DFT results

Task: estimate the r²SCAN+rVV10 result for the lithium magnesium bromide Li2MgBr4 (Fmmm, orthorhombic).
Answer: density 3.70 g/cm³, energy above competing phases 18 meV/atom and cohesive energy 3.28 eV/atom

Q: What does DFT-r2SCAN give for SrB2O4 (Pbcn)?
A: The density is 3.34 g/cm³, the energy above competing phases is 7 meV/atom and the cohesive energy is 6.56 eV/atom.

Q: What does DFT-r2SCAN give for SnTe (Pnma)?
A: The net magnetic moment is 0.00 μB/atom.

Q: What does DFT-r2SCAN give for Ag5V2O8 (P1)?
A: The largest atomic moment is 0.25 μB, the magnetisation is 0.00 T and the lead of parallel spins over the best other order is -8 meV per magnetic atom.

Task: estimate the r²SCAN+rVV10 result for the lithium cadmium gallium oxide LiCdGaO3 (R-3m, rhombohedral).
Answer: formation energy -1.71 eV/atom

Task: estimate the DFT-r2SCAN result for ordered HfGa0.5Al0.5 (I4_1md, tetragonal).
Answer: formation energy -0.50 eV/atom

Task: estimate the DFT-r2SCAN result for a (01-11)-oriented surface of yttrium silver scandium sulfide YAg4Sc3S8 (P3m1, trigonal).
Answer: surface energy 0.49 J/m2

Measurements on Ga2S3 (Cc) find a band gap of 2.8 eV.
Task: estimate the DFT-HSE06 result for the gallium sulfide Ga2S3 (R3m, rhombohedral).
Answer: calculated band gap 2.53 eV

Task: estimate the DFT-r2SCAN result for Cu2NiSi (I-4m2).
Answer: density 7.98 g/cm³, cohesive energy 4.46 eV/atom and states at Fermi level 0.394 per eV per atom

Task: estimate the r²SCAN+rVV10 result for KBa2Cr4P4 (I4mm) (remark: the magnetic order is undecided).
Answer: largest atomic moment 2.90 μB, magnetisation 0.00 T, size of the spin polarisation at Fermi level 0.00 % and lead of parallel spins over the best other order -123.2 meV per magnetic atom

Q: What does DFT-r2SCAN give for the (51-1) surface of Na2Zr7N10 (C2/m)?
A: The surface energy is 1.17 J/m2.

Task: estimate the DFT-r2SCAN result for the hafnium niobium aluminum carbide HfNb2Al2C2 (P-3m1, trigonal).
Answer: bulk modulus 161 GPa

Q: What does DFT-r2SCAN give for NiFe2InTe3 (C2/m)?
A: The density is 6.87 g/cm³, the energy above competing phases is 113 meV/atom, the cohesive energy is 3.45 eV/atom and the states at Fermi level is 0.31 per eV per atom.

Task: estimate the HSE06+D3 result for Y2SeS2 (Pnma).
Answer: volume 21.3 Å³/atom

Task: estimate the DFT-r2SCAN result for the strontium ruthenium oxide SrRuO4 (I4_1/a, tetragonal).
Answer: calculated least direct gap 0.93 eV

Q: What does DFT-r2SCAN give for the (011) surface of PbCu4Au3O12 (Cmmm)?
A: The adsorption energy of H2O by r2SCAN is -0.54 eV, the adsorption energy of NH3 by r2SCAN is -1.46 eV and the adsorption energy of H2O less that of NH3 by r2SCAN is 0.92 eV.

Q: What does r²SCAN+rVV10 give for GeF2 (P2_12_12_1, orthorhombic)?
A: The hole self-trapping energy is 1.33 eV, the depth of the self-trapped hole's level is 3.09 eV and the hole hopping barrier is 0.45 eV.

Q: What does r²SCAN+rVV10 give for the (310) surface of Ni3InN (Pm-3m) (no spin)?
A: The surface energy is 1.73 J/m2.

Task: estimate the DFT-r2SCAN result for Th5AgIn2 intermetallic (I4/mcm, tetragonal).
Answer: density 10.50 g/cm³, energy above competing phases 86 meV/atom, cohesive energy 4.83 eV/atom and states at Fermi level 1.18 per eV per atom

Task: estimate the RPBE result for the (001) surface of Rh4Pd2Be5 (I4/mmm).
Answer: adsorption energy of O by RPBE -0.27 eV, adsorption energy of N by RPBE -0.08 eV and adsorption energy of N less that of O by RPBE 0.19 eV

In experiments on BaBiO3 (orthorhombic), the density is 7.88 g/cm³.
Task: estimate the DFT-PBEsol result for the barium bismuth oxide BaBiO3 (P-1, triclinic).
Answer: density 7.55 g/cm³ and energy above competing phases 61 meV/atom

Task: estimate the DFT-r2SCAN result for LiZrTiTaC2S2 (P6_3mc, hexagonal).
Answer: volume 13.6 Å³/atom

Q: What does DFT-r2SCAN give for MgNb4O8 (F-43m)?
A: The formation energy is -2.59 eV/atom.

Task: estimate the DFT (LDA) result for the holmium erbium tantalum boride Ho3Er3Ta4B20 (P6/mmm, hexagonal) (remark: 4f moments left out).
Answer: net magnetic moment 0.00 μB/atom

Q: What does the study of adsorption in BEEF-vdW (on RPBE's structures) give for the (0001) surface of Pd4Ag3Hg (R-3m)?
A: The spread of the adsorption energy of O over BEEF-vdW's ensemble is 0.26 eV, the spread of the adsorption energy of OH over BEEF-vdW's ensemble is 0.19 eV and the spread of the adsorption energy of O less that of OH over BEEF-vdW's ensemble is 0.21 eV.

Q: What does DFT-r2SCAN give for the barium niobium oxide BaNb3O6 (R32, rhombohedral)?
A: The formation energy is -2.86 eV/atom.

Task: estimate the DFT-r2SCAN result for the (331) surface of Pt2Sc2O7 (Fd-3m) (remark: may be polar).
Answer: surface energy 1.95 J/m2

Task: estimate the DFT-r2SCAN result for Tl12Si5O16 (I23, cubic).
Answer: net magnetic moment 0.00 μB/atom

Task: estimate the DFT-r2SCAN result for a (011)-oriented surface of strontium calcium tin telluride SrCa2SnTe4 (Fmm2, orthorhombic).
Answer: surface energy 0.30 J/m2

Q: What does r²SCAN+rVV10 give for a (0001)-oriented surface of LiMg2(OH)2F3 (P3m1, trigonal) (against: CdTe)?
A: The semilocal ionisation energy is 5.02 eV and the semilocal electron affinity is 0.43 eV.

Q: What does DFT-r2SCAN give for Li3SbAs2O9 (P-3, trigonal)?
A: The electronic permittivity by r2SCAN is 3.40.

Task: estimate the r²SCANh result for the magnesium beryllium gallium sulfide Mg7Be8GaS16 (P2, monoclinic).
Answer: volume 18.2 Å³/atom